With MS2, we obtain for Pd5CuSn6 (space group P-3m1) (using the Au5CuSn6 cell parameters) a near-Fermi-level density of states (DOS, window half-width ≈ 0.4 eV) of 0.464 states/eV per atom.

Calculations on WMo3Te8 (space group Pmm2) with rev-vdW-DF2 (remark: doubtful) yield a mh* (harmonic average over directions) of 1.518 m_0.